Simulation summary

Calculations on Si2CSn (Fmm2) with mBJ yield a me* of 0.19 m_0. With GGA-PBEsol, we obtain for CdLuCsBr6 (P312) a me* of 0.55 m_0.